optB88-vdW//r2SCAN+rVV10 run on clean Ru(0001), (cyclopentadienyl)tris(dimethylamido)hafnium adsorbed on a full inhibitor layer of hexafluoroacetylacetone (enol) (bound by Hhfac → C5HO2F6* + ½ H2; 2.5 per nm²), less one molecule per cell,, 1.57 nm² supercell (remark: not checked against measurements) finished: molecular adsorption energy (negative if bound) = -2.29 eV
r2SCAN+rVV10 run on amorphous HfO2 with 6.7 OH per 100 Å² of surface, H2O adsorbed on a full inhibitor layer of trimethoxy(propyl)silane (bound by Si(nPr)(OMe)3 + H* → SiC5H13O2* + CH4O; 2.5 per nm²), 1.19 nm² supercell (remark: this method missed its lab check on layers' densities and losses; one patch of a glass that a learned potential made) finished: molecular adsorption energy (negative if bound) = -0.73 eV
ωB97M-V//r2SCAN+rVV10 run on amorphous Si3N4 with 4.3 NH2 and 4.3 NH per nm², bis(ethylcyclopentadienyl)ruthenium adsorbed on a full inhibitor layer of HCOOH (bound by HCOOH + NH2* → CHO2* + NH3; 4.3 per nm²), 1.16 nm² cell (remark: not checked against measurements; one patch of a glass that a learned potential made; the slab has a lower form) finished: molecular adsorption energy (negative if bound) = -1.24 eV
rev-vdW-DF2//r2SCAN+rVV10 run on amorphous SiO2 with 4.1 OH per 100 Å² of surface, (dimethylamino)trimethylsilane adsorbed, 1.45 nm² supercell (remark: not checked against measurements; one patch of a glass that a learned potential made; the slab has a lower form) finished: molecular adsorption energy (negative if bound) = -1.06 eV
r2SCAN+rVV10 run on clean W(110), (cyclopentadienyl)tris(dimethylamido)zirconium adsorbed, 1.13 nm² supercell (remark: crowded by its periodic images; the adsorbed molecule has a nearly broken bond) finished: molecular adsorption energy (negative if bound) = -4.31 eV
optB88-vdW//r2SCAN+rVV10 run on TiN(100) (clean surface), tricarbonyl(trimethylenemethane)ruthenium adsorbed on a full inhibitor layer of acetic acid (bound by AcOH → C2H3O2* + ½ H2; 5.6 per nm²), 1.78 nm² supercell (remark: not checked against measurements) finished: molecular adsorption energy (negative if bound) = -0.61 eV
optB88-vdW//r2SCAN+rVV10 run on amorphous Al2O3 with 7.2 OH per 100 Å² of surface, MoCl5 adsorbed on a full inhibitor layer of butylphosphonic acid (bound by BuPO3H2 + OH* → PC4H10O3* + H2O; 5.4 per nm²), less one molecule per cell,, 1.11 nm² supercell (remark: not checked against measurements; includes a rearrangement of the surface; one patch of a glass that a learned potential made; the reference layer relaxed to a lower form; the slab has a lower form) finished: molecular adsorption energy (negative if bound) = -1.51 eV